Calculated properties

At the r2SCAN + spin-orbit coupling level, ordered Mg₀.₅Hg₀.₅Te (No. 160) (remark: The undoped crystal's own electrons and holes change the coefficient by 10 μV/K or more up to 10¹⁸ per cm³ at 600 K and up to 10¹⁹ at 900 K, and the second set's often at heavier doping and lower temperature too. Those values, of which some even have their sign reversed, hang on the gap, and on giving electrons and holes the same relaxation time. r2SCAN usually makes a gap too narrow. HSE06 gives these bands a gap of 0.74 eV) shows an a-axis electrical conductivity per relaxation time σ/τ of the undoped material at 300 K of 0.00034 ×10¹⁸ per Ω m s, an a-axis electrical conductivity per relaxation time σ/τ of the undoped material at 600 K of 0.057 ×10¹⁸ per Ω m s, an a-axis electrical conductivity per relaxation time σ/τ of the undoped material at 900 K of 0.40 ×10¹⁸ per Ω m s, an intrinsic σ/τ along c at 300 K of 0.00015 ×10¹⁸ per Ω m s, an intrinsic σ/τ along c at 600 K of 0.027 ×10¹⁸ per Ω m s and an intrinsic σ/τ along c at 900 K of 0.19 ×10¹⁸ per Ω m s.
According to r2SCAN + spin-orbit coupling, montroydite (HgO) (Pnma) has a σ/τ at zero doping and T = 900 K of 0.0019 ×10¹⁸ per Ω m s.